DFT results

Q: What does RPBE on r2SCAN geometries give for Mo on Ir's site at the coherent twin boundary on (111) in Ir (Fm-3m) (remark: not checked against measurements; the reference site may not be converged)?
A: The segregation energy (on the site nearest the fault plane, negative if bound) is -0.106 eV and the segregation energy (on the lowest site near the fault, negative if bound) is -0.111 eV.

Q: What does HSE06 on r2SCAN geometries give for Si substituting for Ga at a prismatic stacking fault (PSF) on (11-20) in hexagonal GaN (gallium mononitride) (No. 186) (with a shift of 1/2[1-101], charge +1) (remark: not checked against measurements)?
A: The segregation energy (on the site nearest the fault plane, negative if bound) is 0.017 eV and the segregation energy (on the lowest site near the fault, negative if bound) is -0.208 eV.